Simulation summary

According to DFT-PBEsol, monoclinic Ca2InSbO6 (space group C2/m, No. 12) (+1.6% (100) biaxial strain) has a total energy per atom referenced to zero strain of 5.719 meV/atom and a mean in-plane stress (negative in compression) of 4.443 GPa. According to DFT-PBEsol, Ba2CdO3 (space group Immm) has a formation energy per atom of -2.07 eV per atom. At the DFT-PBEsol level, orthorhombic In4Al2N3P3 (space group C222, No. 21) shows a minimum optical phonon frequency ω_min at the Γ point (imaginary modes negative) of 70.32 cm⁻¹. At the PET-OMAD-S (machine-learned potential) level, hexagonal PtAg3 (space group P63/mmc, No. 194) shows a formation energy per atom of 0.04 eV per atom. According to r2SCAN+SOC, tetragonal Ba4Mg4CuAg3 (space group I4mm, No. 107) (remark: doubtful: it includes the strain energy of another functional's geometry) has a formation energy per atom of -0.14 eV per atom. At the MACE-MPA-0 (machine-learned potential) level, trigonal In4N3P (space group P3m1, No. 156) shows a cell volume per atom of 18.2 Å3/atom. At the DFT-r2SCAN level, monoclinic GaAl3PAs3 (space group Cm, No. 8) shows a minimum optical phonon frequency ω_min at the Γ point (imaginary modes negative) of 74.83 cm⁻¹, an average electronic part of the relative permittivity of 8.631 and a directionally averaged long-wavelength refractive index of 2.938. According to r2SCAN+D3(BJ)-ATM, FrRb2TaO4 (space group I-42m) (+2% biaxial strain in the (001) plane) has a calculated band-gap energy of 3.92 eV.